Formula	Space group	Case	Theory	Remark	Result
β-Ga2O3	-	Li_Ga–Li_i, charge -1, on the Ga site with 6 O at 1.94 to 2.08 Å, atom: Li with 4 O at 1.80 to 1.99 Å, 1 Li at 2.16 Å and 1 Ga at 2.33 Å, part of the defect	HSE06 ΔSCF on r2SCAN geometries	such values missed their lab check, which had only other elements	Li 1s core-level binding energy shift relative to substitutional Li on the Ga site in charge state -2 0.54 eV
zinc-blende ZnSe	F-43m	Li on Zn's site next to Li on Zn's site, charge 0, atom: Li with 3 Se at 2.43 to 2.45 Å, part of the defect	r2SCAN ΔSCF	such values missed their lab check, which had only other elements	Li 1s core-level binding energy shift relative to substitutional Li on the Zn site in charge state -1 1.09 eV; initial-state term of ΔE_B(Li 1s) (reference: Li on the Zn site, defect charge -1) 0.95 eV; final-state screening term in ΔE_B(Li 1s) relative to Li_Zn(q = -1) 0.14 eV